{"formula": "amorphous InGaZnO4 (cooled at 3 K/ps)", "case": "14 O atoms (those within 4 Å of the defect) at an O vacancy holding one H (charge +1; as H on metal; the missing O was bonded to 3 Ga; nearest metals Ga at 1.6 Å, Ga at 2.1 Å, Ga at 2.7 Å, Ga at 2.8 Å and In at 3.3 Å)", "xc": "r2SCAN", "remark": "not checked against measurements; a learned potential made the glass; includes a lasting rearrangement of the glass; without the cell's charged background, about 0.2 eV higher per unit of positive charge", "mean O 1s binding energy shift in the initial-state approximation, relative to the same atoms without the defect [eV]": -0.07}
{"formula": "amorphous Al₂O₃/amorphous InGaZnO₄ heterostructure", "case": "model's 4 O atoms bonded to two Al and one In in the amorphous Al2O3 in a stack", "xc": "PBEsol on HSE06 geometries", "remark": "atoms' shifts narrowly missed their lab check; one small model of the interface; the band offset between the layers probably has the wrong sign", "mean initial-state O 1s binding energy shift relative to the average in the amorphous InGaZnO₄ interior [eV]": -0.80, "lowest initial-state shift ΔEB of the O 1s level relative to its mean in the interior of the amorphous InGaZnO₄ [eV]": -1.18, "highest initial-state contribution to the oxygen 1s binding-energy shift relative to the mean line inside the a-InGaZnO₄ [eV]": -0.60}
{"formula": "amorphous Ga-Zn-O with Ga:Zn = 1:1", "case": "11 O atoms (those within 4 Å of the defect) at an O vacancy (charge 0; the missing O was bonded to 2 Ga and 1 Zn; nearest metals Zn at 1.6 Å, Ga at 1.6 Å, Ga at 2.7 Å, Zn at 3.7 Å and Ga at 3.7 Å)", "xc": "r2SCAN", "remark": "not checked against measurements; a learned potential made the glass", "mean O 1s binding energy shift in the initial-state approximation, relative to the same atoms without the defect [eV]": -0.05}
{"formula": "amorphous mixed oxide of indium, gallium and zinc in the atomic proportions 2:1:1", "case": "9 non-hydroxyl O atoms (those within 4 Å of the defect) at interstitial H (charge -1; as a hydroxyl; nearest metals Ga at 2.5 Å, Ga at 2.6 Å, In at 2.7 Å, In at 2.7 Å and In at 2.8 Å)", "xc": "r2SCAN", "remark": "not checked against measurements; a learned potential made the glass; metals trap two of the electrons, and in HSE06 such forms are almost never as stable as charge +1; includes a lasting rearrangement of the glass; without the cell's charged background, about 0.2 eV higher per unit of positive charge", "mean O 1s binding energy shift in the initial-state approximation, relative to the same atoms without the defect [eV]": 0.01}